Computed values

Task: estimate the Boltzmann equation in r²SCAN+rVV10 result for tetragonal HgCd2ZnSe4 (space group I-42m) (temperature: 400).
Answer: directionally averaged lattice thermal conductivity κL at 400 K from the r2SCAN phonon BTE 0.99 W/(m K), lowest directional κL at 400 K (r2SCAN, phonon BTE) 0.98 W/(m K), κL anisotropy (max/min) at 400 K from the r²SCAN phonon BTE 1.02, average phonon linewidth-to-frequency ratio at 400 K from the Boltzmann transport equation with r2SCAN 5.27 % and fractional contribution of intermode tunnelling to κph at T = 400 K from the phonon Boltzmann equation in r2SCAN 12.85 %